According to r2SCAN meta-GGA, Pd$_{2}$Si (palladium silicide) (space group #189) (Fe$_{2}$P-type, uniaxial tension along [0001], other stress components relaxed) (remark: past the first instability in r2SCAN) has a transverse strain ε$_{⊥}$ orthogonal to [2$\bar{1}$$\bar{1}$0] and the load under an applied tensile strain of 42.5% of -8.2 %, a transverse strain ε$_{⊥}$ orthogonal to [2$\bar{1}$$\bar{1}$0] and the load under an applied tensile strain of 45% of -8.4 %, a transverse strain ε$_{⊥}$ orthogonal to [2$\bar{1}$$\bar{1}$0] and the load under an applied tensile strain of 47.5% of -8.5 % and a transverse strain ε$_{⊥}$ orthogonal to [2$\bar{1}$$\bar{1}$0] and the load under an applied tensile strain of 50% of -8.7 %. At the LAK on r²SCAN geometries level, c-BN:O (F-43m) with O_N on 1.56% of N sites, 1.3×10²¹ cm⁻³ (periodic charge-neutral doping, pristine r2SCAN lattice constants, SOC not included) (remark: not checked against measurements) shows a no. of mobile electrons per dopant atom of 1.